1. YInSe2 (R-3m): r²SCAN net spin moment 0.00 μB per atom